First-principles data

CoNiTe2 [P-3m1], Sb substituting for Te, 5.56% Sb; GGA-PBEsol; density of states within about 0.4 eV of the Fermi level: 0.804 states/eV per atom
Sc4Ir7Si6 [Im-3m], neutral Sc antisite on the Si site, 34-atom host supercell; GGA-PBE; density of states within about 0.4 eV of the Fermi level: 0.445 states/eV per atom